First-principles data

W2SSe3 (Pmm2, #25), antimony-for-selenium substitution (site 1 of 3), 1 in 12 by HSE06+D3(BJ) (remark: doubtful: it includes the strain energy of another functional's geometry) -> substitution energy E_sub 2.52 eV
SrCu2O2 (I41/amd), B substituting for Cu, 1 in 12 by MACE-MPA-0 (machine-learned potential) -> substitution energy E_sub -0.54 eV
La2O (P4/mmm, #123), carbon-for-oxygen substitution, 1 in 8 by BEEF-vdW (remark: doubtful: it includes the strain energy of another functional's geometry) -> substitution energy E_sub 5.44 eV
As2Te3 (P-1, #2), bismuth-for-tellurium substitution (6-fold site), 1 in 21 by rVV10 -> substitution energy E_sub 0.74 eV